{"compound": "cubic PtCuZn2", "space_group": "Fm-3m, cubic", "system": "(111) facet", "method": "r2SCAN+rVV10", "surface energy [J/m2]": 1.62}
{"compound": "PtGa3Te", "space_group": "R-3m", "system": "(0001) surface", "method": "r2SCAN+D4", "surface energy [J/m2]": 0.13}
{"compound": "hexagonal LiSr2AsSe", "space_group": "P6_3/mmc, hexagonal", "system": "(11-20) facet", "method": "r2SCAN+rVV10", "surface energy [J/m2]": 0.84}
{"compound": "Sc8ThGe2S8", "space_group": "P2/m", "system": "(10-1) surface", "method": "r2SCAN", "surface energy [J/m2]": 0.83}
{"compound": "Sc2GaTe", "space_group": "P63/mmc", "system": "(10-10) surface", "method": "r2SCAN", "surface energy [J/m2]": 0.99}
{"compound": "Na4Li3Ag2Mg3Te8", "space_group": "P1", "system": "(001) surface", "method": "r2SCAN", "surface energy [J/m2]": 0.30}
{"compound": "cubic Bi4Ti3O12", "space_group": "I-43d, cubic", "system": "(332) facet", "method": "r2SCAN", "surface energy [J/m2]": 0.87}
{"compound": "inverse perovskite La3InO", "system": "(100) facet", "method": "r2SCAN+rVV10", "surface energy [J/m2]": 1.07}
{"compound": "tetragonal MgZnTiO4", "space_group": "P4_122, tetragonal", "system": "(110) facet", "method": "r2SCAN", "remark": "may be polar", "surface energy [J/m2]": 1.71}
{"compound": "hexagonal Zn3BeTe4", "space_group": "P6_3mc, hexagonal", "system": "(10-10) facet", "method": "r2SCAN+rVV10", "surface energy [J/m2]": 0.42}
{"compound": "monoclinic Sr2InSbO6", "space_group": "P2_1/c, monoclinic", "system": "(112) facet", "method": "r2SCAN", "surface energy [J/m2]": 1.38}
{"compound": "PdPS", "space_group": "Pbcn", "system": "(100) surface", "method": "r2SCAN+rVV10", "surface energy [J/m2]": 0.24}
{"compound": "orthorhombic TiTcSi", "space_group": "Pnma, orthorhombic", "system": "(210) facet", "method": "r2SCAN", "surface energy [J/m2]": 2.13}
{"compound": "tetragonal KLi2SbTe4", "space_group": "I-42m, tetragonal", "system": "(114) facet", "method": "r2SCAN+rVV10", "surface energy [J/m2]": 0.36}
{"compound": "monoclinic MnFeCo", "space_group": "P2_1/m, monoclinic", "system": "(10-1) facet", "method": "r2SCAN", "surface energy [J/m2]": 2.10}
{"compound": "triclinic Na2LiAl13Te20", "space_group": "P1, triclinic", "system": "(01-1) facet", "method": "r2SCAN", "surface energy [J/m2]": 0.19}